crystal, space group, case, method, work function [eV], lab value
intermetallic Nb2Ni7(130) surface, "C2/m, #12", ISPIN = 1, r²SCAN, 4.5, -
HfTaN, P4/nmm, (110) surface, r²SCAN, 3.9, -
zirconium zinc oxide (Zr6ZnO), "P-1, #2", (121) slab, r²SCAN, 3.9, -
intermetallic CaPd2Ga(0001) surface, "P63/mmc, #194", -, r²SCAN, 2.3, -
intermetallic MnCo4Ga5(001) surface, "P4/mmm, #123", -, r²SCAN, 4.0, -
intermetallic Sc5Pb3(10-12) surface, "P63/mcm, #193", -, r²SCAN+rVV10, 3.9, -
Zr4CoPd, I422, (112) surface, r²SCAN, 3.8, -
intermetallic LiCu2(100) surface, "Fd-3m, #227", -, r²SCAN, 3.9, -
SbSe4Te(001) surface, "P2/m, #10", -, optB88-vdW, 5.6, -
intermetallic Ta6Nb(21-31) surface, "R-3, #148", -, r²SCAN, 4.8, -
calcium nickel phosphide (Ca2Ni7P4), "Pmn21, #31", "(010) slab, ISPIN = 1", r²SCAN, 3.0, -
titanium zinc oxide (Ti2ZnO), "Cmcm, #63", (150) slab, r²SCAN, 3.4, -
yttrium zirconium silicide (Y2Zr3Si4), "P21/c, #14", (001) slab, r²SCAN+rVV10, 3.5, -
Ni2Be, I4/mmm, (101) surface, r²SCAN, 4.6, -
copper palladium telluride (Cu2PdTe6), "P21/c, #14", (101) slab, r²SCAN+rVV10, 4.8, -
vanadium ruthenium germanide (V2RuGe), "F-43m, #216", (110) slab, r²SCAN, 4.5, -
tantalum nickel boride (Ta4NiB), "P4/nbm, #125", "(310) slab, ISPIN = 1", r²SCAN, 4.0, -
lithium palladium antimonide (LiPdSb), "P63/mmc, #194", (10-12) slab, GGA-PBEsol, 4.3, -
D022 Ni3W(112) surface, -, ISPIN = 1, r²SCAN, 5.2, -
intermetallic Ti2CuGa(212) surface, "P4/mmm, #123", -, r²SCAN, 4.0, -
intermetallic Ba6RhAu3(10-3) surface, "P21/c, #14", -, r²SCAN, 2.4, -
Sr2N, R-3m, (01-18) surface, r²SCAN+rVV10, 2.7, -
HfSn2, P6222, (11-21) surface, r²SCAN, 4.2, -
intermetallic Th2Cu2Tl(061) surface, "Cmmm, #65", -, r²SCAN, 3.4, -
intermetallic PdAu(011) surface, "Pmma, #51", -, r²SCAN, 5.3, -
barium boride (BaB6), "Pm-3m, #221", (111) slab, r²SCAN, 3.8, BaB6 (Pm-3m): work function 3.45 eV (thermionic emission)
WC-type BRu(11-21) surface, -, -, r²SCAN, 4.5, -
BCNiY(111) surface, "P4/nmm, #129", ISPIN = 1, r²SCAN, 3.8, -
η6-Cu5Sn4(100) surface, -, -, r²SCAN, 4.5, -
tistarite (O3Ti2), -, (11-23) slab, r²SCAN+rVV10, 3.0, "O3Ti2 (R-3c): work function 3.9 eV (single crystal, (10-12) face, UHV cleaved)"
WMo8, I4/mmm, (321) surface, r²SCAN, 3.9, -
rock-salt CZr(100) surface, -, -, GGA-PBEsol, 4.2, CZr (Fm-3m): work function 3.8 eV